DFT results

Ir(111)-(2×2)-O (θ = 1/4, fcc sites), surface Ir atom (bonded to 9 Ir, and to Cl of the adsorbate; 1.2 Å below the adsorbate-free surface's top heavy atom) beside adsorbed atomic Cl, coverage 0.98 × 10¹⁴ cm⁻²
functional: RPBE ΔSCF on r2SCAN+rVV10 geometries
BE(Ir 4f7/2) relative to the Fermi edge with single-line experimental calibration: 60.58 eV
binding energy offset of the iridium 4f7/2 photoemission peak from the substrate's own peak: -0.22 eV